Computed values

[GGA-PBEsol] stack of amorphous HfO2 between TaN(001) electrodes with 4.8 extra O atoms/nm², IF1 (remark: one small model of the interface; the same calculation in HSE06 failed its lab check on electron barriers): hole barrier from the Fermi level to the oxide's VBM = 2.79 eV
[HSE] stack of amorphous HfO2 between TiN(111) electrodes with 5.2 extra O atoms/nm², IF1 (remark: one small model of the interface; run without spin; this method failed its lab check on electron barriers): hole barrier from the Fermi level to the oxide's VBM = 4.97 eV